Crystal  Space group  Method  Remark  E_mix (ref. GeSi2N4 and HfSi2N4, both I-42d) [meV/atom]
HfGeSi4N8  I-4  GGA-PBE  doubtful: the cell and its end members may not have kept one structure  61.27